Formula & Symmetry & System & Functional & Result & lab value \\
\hline
Rb6Sr3P4S16 & I-4 & no spin & r2SCAN+rVV10 & crystallographic density D_x 2.89 g/cm3; cohesive energy 3.83 eV/atom & - \\
Lu1 O2 Rb1 & R-3m & - & DFT (r2SCAN) & crystallographic density D_x 7.42 g/cm3; signed distance to the hull of all other phases (positive above) -104 meV atom⁻¹; cohesive energy 5.60 eV/atom & density = 7.6 g/cm³ \\
Ac1 As4 Cs1 Rh4 & P4/mmm & - & r2SCAN+rVV10 & crystallographic density D_x 8.16 g/cm3; signed distance to the hull of all other phases (positive above) 52 meV atom⁻¹; cohesive energy 4.84 eV/atom; Fermi-level density of states 0.49 per eV per atom & - \\
SrRh2B2 & Fddd & - & DFT (r2SCAN) & crystallographic density D_x 6.93 g/cm3; signed distance to the hull of all other phases (positive above) -40 meV atom⁻¹; cohesive energy 5.64 eV/atom; Fermi-level density of states 0.18 per eV per atom & - \\
Cl3 O2 Pb2 Tl1 & C2/m & - & r2SCAN+rVV10 & crystallographic density D_x 6.97 g/cm3; signed distance to the hull of all other phases (positive above) 26 meV atom⁻¹; cohesive energy 3.48 eV/atom & - \\
Cd1 F8 Sr3 & Pm-3m & - & r2SCAN+rVV10 & crystallographic density D_x 4.82 g/cm3; signed distance to the hull of all other phases (positive above) 20 meV atom⁻¹; cohesive energy 5.01 eV/atom & - \\
Na2 S3 Zr1 & C2/m & - & r2SCAN+rVV10 & crystallographic density D_x 3.12 g/cm3; cohesive energy 4.64 eV/atom & - \\
Cs1 La1 Na4 O4 & P-3m1 & - & DFT (r2SCAN) & crystallographic density D_x 3.94 g/cm3; cohesive energy 3.81 eV/atom & - \\
Rh1 Sn1 Tb1 & P-62m & - & DFT (r2SCAN) & crystallographic density D_x 10.03 g/cm3; signed distance to the hull of all other phases (positive above) -71 meV atom⁻¹; Fermi-level density of states 0.64 per eV per atom & - \\
Al1 Au2 Mn1 & Fm-3m & - & DFT (r2SCAN) & crystallographic density D_x 12.25 g/cm3; signed distance to the hull of all other phases (positive above) 16 meV atom⁻¹; cohesive energy 3.78 eV/atom; Fermi-level density of states 0.36 per eV per atom & - \\
Cs1 Li1 S1 & P4/nmm & - & r2SCAN+rVV10 & crystallographic density D_x 3.75 g/cm3; signed distance to the hull of all other phases (positive above) -23 meV atom⁻¹; cohesive energy 3.24 eV/atom & - \\
La3AlC & Pm-3m & - & r2SCAN+rVV10 & crystallographic density D_x 5.38 g/cm3; signed distance to the hull of all other phases (positive above) 41 meV atom⁻¹; cohesive energy 5.11 eV/atom; Fermi-level density of states 0.62 per eV per atom & - \\
orthorhombic Au2Pb & - & - & DFT (r2SCAN) & crystallographic density D_x 15.38 g/cm3; signed distance to the hull of all other phases (positive above) 8 meV atom⁻¹; cohesive energy 3.28 eV/atom; Fermi-level density of states 0.15 per eV per atom & - \\
Cu4 Hf1 In1 & P-6m2 & - & DFT (r2SCAN) & crystallographic density D_x 10.46 g/cm3; signed distance to the hull of all other phases (positive above) 4 meV atom⁻¹; cohesive energy 4.20 eV/atom; Fermi-level density of states 0.36 per eV per atom & - \\
1T-hafnium disulphide & P-3m1 & - & r2SCAN+rVV10 & crystallographic density D_x 6.00 g/cm3; signed distance to the hull of all other phases (positive above) -87 meV atom⁻¹; cohesive energy 6.09 eV/atom & density = 6.03 g/cm³ \\
Ge1 O12 Sr4 Ti3 & Im-3m & - & rev-vdW-DF2 & crystallographic density D_x 5.35 g/cm3 & - \\